{"formula": "Hf6MnAs2", "sg": "P31m", "xc": "PBEsol+DMFT", "largest lasting moment of a d shell in the paramagnet [μB]": 0.555, "largest instantaneous moment of a d shell [μB]": 1.985}
{"formula": "cubic Fr₂KAlCl₆", "sg": "Fm-3m", "case": "(110) face, 7.5-Å-thick slab", "xc": "r2SCAN", "ionization potential [eV]": 6.47}